Calculated properties

compound	space group	system	method	remark	result
α-alumina	-	nickel interstitial defect (Ni_{i}), spin-polarized, total moment 2 μB at charge state +2 and 1 μB at charge state +1	HSE06 + one-dimensional multiphonon theory	from an extrapolated curve; other routes probably dominate; depends on where the coupling is taken; such values missed their lab check badly, and real capture can be far faster	direct multiphonon electron capture cross-section at 300 K, charge state +2 8.6e-19 cm²; direct multiphonon electron capture cross-section at 150 K, charge state +2 8.9e-19 cm²; direct multiphonon electron capture cross-section at 450 K, charge state +2 1.9e-18 cm²; direct multiphonon rate coefficient for electron capture at T = 300 K into the defect with initial charge q = +2 1.6e-11 cm³/s; thermal activation energy of σ_n near 300 K, electron capture at q = +2 0.03 eV
zinc-blende gallium phosphide	F-43m	magnesium-vacancy pair (MgGa–VGa), global-minimum configuration found for each charge state	HSE06 hybrid DFT	not checked against measurements	lowest of the three principal elastic dipole components, charge -2, Fermi level pinned to the VBM (positive = lattice dilation) -23.0 eV; median eigenvalue of P_ij for q = -2 and E_F = E_v (positive = lattice expansion) -0.5 eV; largest principal elastic dipole component, q = -2, Fermi level referenced to and set at the VBM (positive sign for lattice dilation) 0.5 eV